DFT results

1. CaO2 (I4/mmm, tetragonal): DFT (r2SCAN) conduction-band effective mass 1.31 m0
2. Y2InGaO6 (R3, rhombohedral): LAK conduction-band effective mass 0.37 m0
3. MgZrTiO5 (Amm2, orthorhombic), applied [100]–[010] shear of +1.5%: DFT (LDA) (remark: doubtful) conduction-band effective mass 2.84 m0
4. LaLuY2O6 (Pm, monoclinic): DFT (r2SCAN) conduction-band effective mass 1.19 m0
5. LuGa2AlS6 (R3, rhombohedral): rev-vdW-DF2 conduction-band effective mass 0.22 m0
6. LaScO3 (P3m1, trigonal): DFT (PBEsol) conduction-band effective mass 1.01 m0
7. Cs2TaNbO6 (Pmm2, orthorhombic), under biaxial strain of -3.6% in the (001) plane, other dimensions fixed: WC conduction-band effective mass 0.50 m0
8. 1T-SnSSe, under biaxial strain of +1% in the (0001) plane, other dimensions fixed: PBE+D3(BJ) conduction-band effective mass 0.32 m0
9. Sb2Se3 (Pnma, orthorhombic): DFT (LDA) (remark: doubtful) conduction-band effective mass 0.16 m0; vs measured: electron mass 2.2 m_e
10. corundum-type Mg4Ta2O9 (P-3c1): TPSS conduction-band effective mass 1.13 m0
11. SrLaInO4 (I4mm, tetragonal): DFT (PBEsol) conduction-band effective mass 0.37 m0
12. B2NP (P-6m2, hexagonal): rSCAN conduction-band effective mass 0.13 m0